DFT results

According to transition-state theory on rev-vdW-DF2//r2SCAN+rVV10, RuO4 adsorbed on a full inhibitor layer of acetic acid (bound by AcOH + OH* → C2H3O2* + H2O; 3.4 per nm²) on a-SiO2 slab with 4.1 surface OH per nm² (in-plane cell area 1.45 nm², pressure of the gas 10 Pa) (remark: not checked against measurements; one patch of a glass that a learned potential made; the slab has a lower form; with estimated vibrations) has a lg θeq for molecular adsorption at 250 °C, with no reactions considered of -8.0.